Simulation summary

r2SCAN+rVV10 run on Si2N2O with an amorphous structure, reaction Si-N + H2O → Si-OH + H-N of one molecule with one Si-N bond, one bond selected for low E_TS, r = 1.79 Å, CN(attacked Si) = 4 N, CN(leaving N) = 3 Si, θ(Si–N–Si) = 93° and 156° relative to the bond (remark: this method missed its lab check on reaction energies; a learned potential made the glass) finished: Gibbs energy of reaction Δ_rG (25 °C, all partial pressures 1 bar) = -0.62 eV, Gibbs energy of reaction Δ_rG (400 °C, all partial pressures 1 bar) = 0.00 eV, Gibbs energy of reaction Δ_rG (900 °C, all partial pressures 1 bar) = 0.78 eV
r2SCAN+rVV10 run on amorphous Si3N4, reaction Si-N + H2S → Si-SH + H-N of one molecule with one Si-N bond, at one 1.74 Å bond picked as typical, with the attacked Si bonded to 4 N, and the leaving N to 3 Si at angles of 109° and 130° to the bond (remark: this method missed its lab check on reaction energies; a learned potential made the glass; other bonds change too; the attacked bond doesn't fully break) finished: Gibbs energy of reaction Δ_rG (25 °C, all partial pressures 1 bar) = 3.37 eV, Gibbs energy of reaction Δ_rG (400 °C, all partial pressures 1 bar) = 4.06 eV, Gibbs energy of reaction Δ_rG (900 °C, all partial pressures 1 bar) = 4.95 eV
r2SCAN+rVV10 run on Si52N56H16 model of Si-rich a-SiN:H with 13% hydrogen content, reaction Si-N + H2O → Si-OH + H-N of one molecule with one Si-N bond, at one 1.73 Å bond picked as typical, with the attacked Si bonded to 1 H, 2 N and 1 Si, and the leaving N to 3 Si at angles of 108° and 127° to the bond (remark: this method missed its lab check on reaction energies; the glass is a bond-switching model; the attacked bond doesn't fully break) finished: Gibbs energy of reaction Δ_rG (25 °C, all partial pressures 1 bar) = 1.00 eV, Gibbs energy of reaction Δ_rG (400 °C, all partial pressures 1 bar) = 1.62 eV, Gibbs energy of reaction Δ_rG (900 °C, all partial pressures 1 bar) = 2.42 eV
r2SCAN+rVV10 run on Si4O5N2 with an amorphous structure, reaction Si-O + HF → Si-F + H-O of one molecule with one Si-O bond, one representative site, d(Si–O) = 1.59 Å, ∠Si–O–Si = 128°, attacked Si bound to 4 O, leaving O to 2 Si (remark: this method missed its lab check on reaction energies; a learned potential made the glass; the attacked bond doesn't fully break) finished: Gibbs energy of reaction Δ_rG (25 °C, all partial pressures 1 bar) = 1.14 eV, Gibbs energy of reaction Δ_rG (400 °C, all partial pressures 1 bar) = 1.74 eV, Gibbs energy of reaction Δ_rG (900 °C, all partial pressures 1 bar) = 2.50 eV
r2SCAN+rVV10 run on Al2SiO5 with an amorphous structure, reaction Si-O + H2O → Si-OH + H-O of one molecule with one Si-O bond, one representative site, d(Si–O) = 1.6 Å, ∠Si–O–Si = 137°, attacked Si bound to 4 O, leaving O to 2 Si (remark: this method missed its lab check on reaction energies; a learned potential made the glass; other bonds change too; the search is unsure in glasses with a metal; the attacked bond doesn't fully break) finished: Gibbs energy of reaction Δ_rG (25 °C, all partial pressures 1 bar) = 1.34 eV, Gibbs energy of reaction Δ_rG (400 °C, all partial pressures 1 bar) = 2.01 eV, Gibbs energy of reaction Δ_rG (900 °C, all partial pressures 1 bar) = 2.87 eV
r2SCAN+rVV10 run on La2Si2O7 with an amorphous structure, reaction La-O + H2O → La-OH + H-O of one molecule with one La-O bond, one La–O bond (2.75 Å, chosen for a low saddle-point energy), La under attack 8-fold coordinated by O, leaving O shared by 1 Si and 2 La at 92° and 98° to the bond (remark: this method missed its lab check on reaction energies; a learned potential made the glass; other bonds change too; the search is unsure in glasses with a metal; the attacked bond doesn't fully break; the product is barely a minimum) finished: Gibbs energy of reaction Δ_rG (25 °C, all partial pressures 1 bar) = -0.29 eV, Gibbs energy of reaction Δ_rG (400 °C, all partial pressures 1 bar) = 0.34 eV, Gibbs energy of reaction Δ_rG (900 °C, all partial pressures 1 bar) = 1.14 eV
r2SCAN+rVV10 run on ZrSiO4 with an amorphous structure, reaction Zr-O + H2O → Zr-OH + H-O of one molecule with one Zr-O bond, one bond selected for low E_TS, r = 2.07 Å, CN(attacked Zr) = 5 O, CN(leaving O) = 3 Zr, θ(Zr–O–Zr) = 99° and 155° relative to the bond (remark: this method missed its lab check on reaction energies; a learned potential made the glass; other bonds change too; the search is unsure in glasses with a metal; the attacked bond doesn't fully break) finished: Gibbs energy of reaction Δ_rG (25 °C, all partial pressures 1 bar) = -0.68 eV, Gibbs energy of reaction Δ_rG (400 °C, all partial pressures 1 bar) = -0.04 eV, Gibbs energy of reaction Δ_rG (900 °C, all partial pressures 1 bar) = 0.77 eV
r2SCAN+rVV10 run on amorphous hydrogenated silicon carbide (a-SiC:H) containing 42 at.% hydrogen (Si40C44H60 model), reaction Si-Si + H2O → Si-OH + H-Si of one molecule with one Si-Si bond, at one 2.49 Å bond picked for a low product, with the attacked Si bonded to 1 H, 2 C and 1 Si, and the leaving Si to 3 C and 1 Si at angles of 98°, 107° and 135° to the bond (remark: this method missed its lab check on reaction energies; the glass is a bond-switching model) finished: Gibbs energy of reaction Δ_rG (25 °C, all partial pressures 1 bar) = -1.08 eV, Gibbs energy of reaction Δ_rG (400 °C, all partial pressures 1 bar) = -0.45 eV, Gibbs energy of reaction Δ_rG (900 °C, all partial pressures 1 bar) = 0.35 eV
r2SCAN+rVV10 run on phosphosilicate glass with one P to eight Si (modelled as Si32P4O74), reaction P-O + H2 → P-H + H-O of one molecule with one P-O bond, at one 1.59 Å bond picked as typical, with the attacked P bonded to 4 O, and the leaving O to 2 P at an angle of 133° to the bond (remark: this method missed its lab check on reaction energies; the glass is a bond-switching model) finished: Gibbs energy of reaction Δ_rG (25 °C, all partial pressures 1 bar) = 1.20 eV, Gibbs energy of reaction Δ_rG (400 °C, all partial pressures 1 bar) = 1.71 eV, Gibbs energy of reaction Δ_rG (900 °C, all partial pressures 1 bar) = 2.41 eV
r2SCAN+rVV10 run on porous OSG (SiCOH) with CH3/Si = 2/3 (Si27C18O45H54 cell), reaction Si-O + HBr → Si-Br + H-O of one molecule with one Si-O bond, at one Si–O–Si linkage of 133°, 1.64 Å breaking bond selected for a low-energy saddle point, target Si bonded to 3 O and 1 C, leaving O to 2 Si (remark: this method missed its lab check on reaction energies; the glass is a bond-switching model) finished: Gibbs energy of reaction Δ_rG (25 °C, all partial pressures 1 bar) = 0.65 eV, Gibbs energy of reaction Δ_rG (400 °C, all partial pressures 1 bar) = 1.19 eV, Gibbs energy of reaction Δ_rG (900 °C, all partial pressures 1 bar) = 1.88 eV
r2SCAN+rVV10 run on ZrO2 with an amorphous structure, reaction Zr-O + NH3 → Zr-NH2 + H-O of one molecule with one Zr-O bond, bond selected as typical, Zr–O distance 2.05 Å, first shell of 7 O for the attacked Zr and 3 Zr for the leaving O, Zr–O–Zr angles involving the bond 98°, 140° (remark: this method missed its lab check on reaction energies; a learned potential made the glass; other bonds change too; the search is unsure in glasses with a metal; the attacked bond doesn't fully break; includes a lasting rearrangement of the glass) finished: Gibbs energy of reaction Δ_rG (25 °C, all partial pressures 1 bar) = 2.41 eV, Gibbs energy of reaction Δ_rG (400 °C, all partial pressures 1 bar) = 3.06 eV, Gibbs energy of reaction Δ_rG (900 °C, all partial pressures 1 bar) = 3.89 eV
r2SCAN+rVV10 run on hydrogenated amorphous silicon carbonitride (SiCN:H) with 39% H (modelled as Si36N22C28H54), reaction Si-CH3 + H2O → Si-OH + CH4 of one molecule with one Si-CH3 bond, at one 1.87 Å bond picked for a low transition state, with the attacked Si bonded to 2 N and 2 C, and the leaving C to 3 H and 1 Si at angles of 109°, 110° and 114° to the bond (remark: this method missed its lab check on reaction energies; the glass is a bond-switching model) finished: change in Gibbs free energy for reaction plus byproduct release to the gas at 1 bar per gaseous species and 25 °C = -1.43 eV, change in Gibbs free energy for reaction plus byproduct release to the gas at 1 bar per gaseous species and 400 °C = -1.38 eV, change in Gibbs free energy for reaction plus byproduct release to the gas at 1 bar per gaseous species and 900 °C = -1.29 eV
r2SCAN+rVV10 run on amorphous SiOCN with 11% H (modelled as Si40O40N18C10H14), reaction Si-N + HF → Si-F + H-N of one molecule with one Si-N bond, at one 1.75 Å bond picked for a low product, with the attacked Si bonded to 2 O and 2 N, and the leaving N to 3 Si at angles of 125° and 126° to the bond (remark: this method missed its lab check on reaction energies; the glass is a bond-switching model) finished: Gibbs energy of reaction Δ_rG (25 °C, all partial pressures 1 bar) = -1.21 eV, Gibbs energy of reaction Δ_rG (400 °C, all partial pressures 1 bar) = -0.64 eV, Gibbs energy of reaction Δ_rG (900 °C, all partial pressures 1 bar) = 0.09 eV
r2SCAN+rVV10 run on amorphous SiN:H containing 20 at.% hydrogen (modeled as Si44N62H26), reaction Si-H + H2 → Si-H + H2 of one molecule with one Si-H bond, a single 1.47 Å bond taken as typical, Si under attack has 1 Si–H and 3 Si–N bonds, leaving H is bonded to 1 Si (remark: this method missed its lab check on reaction energies; the glass is a bond-switching model; an exchange, so it measures only a rearrangement of the glass) finished: change in Gibbs free energy for reaction plus byproduct release to the gas at 1 bar per gaseous species and 25 °C = 0.00 eV, change in Gibbs free energy for reaction plus byproduct release to the gas at 1 bar per gaseous species and 400 °C = 0.00 eV, change in Gibbs free energy for reaction plus byproduct release to the gas at 1 bar per gaseous species and 900 °C = 0.00 eV
r2SCAN+rVV10 run on normal-density amorphous SiO2 generated by bond switching, reaction Si-O + H2O → Si-OH + H-O of one molecule with one Si-O bond, one representative site, d(Si–O) = 1.61 Å, ∠Si–O–Si = 166°, attacked Si bound to 4 O, leaving O to 2 Si (remark: this method missed its lab check on reaction energies; the glass is a bond-switching model; other bonds change too; the attacked bond doesn't fully break) finished: Gibbs energy of reaction Δ_rG (25 °C, all partial pressures 1 bar) = 0.95 eV, Gibbs energy of reaction Δ_rG (400 °C, all partial pressures 1 bar) = 1.58 eV, Gibbs energy of reaction Δ_rG (900 °C, all partial pressures 1 bar) = 2.38 eV
r2SCAN+rVV10 run on amorphous MgSiO3, reaction Mg-O + H2O → Mg-OH + H-O of one molecule with one Mg-O bond, at one 3.04 Å bond picked as typical, with the attacked Mg bonded to 5 O, and the leaving O to 2 Si at angles of 77° and 149° to the bond (remark: this method missed its lab check on reaction energies; a learned potential made the glass; other bonds change too; the search is unsure in glasses with a metal; the attacked bond doesn't fully break; counted from a lower form of the glass) finished: Gibbs energy of reaction Δ_rG (25 °C, all partial pressures 1 bar) = 1.25 eV, Gibbs energy of reaction Δ_rG (400 °C, all partial pressures 1 bar) = 1.87 eV, Gibbs energy of reaction Δ_rG (900 °C, all partial pressures 1 bar) = 2.66 eV